Simulation summary

| crystal | symmetry | method | formation energy [eV/atom] |
|---|---|---|---|
| trigonal ordered SnS$_{1.25}$Te$_{0.75}$ | P3m1, trigonal | rVV10 | -0.3 |